Computed values

tetragonal IrRh₄Zr (#123) by a learned potential, at 300 K with vibrations, on a structure that the potential relaxed and DFT didn't → vibrationally corrected equilibrium volume at 300 K (machine learning interatomic potential) 14.71 Å³ per atom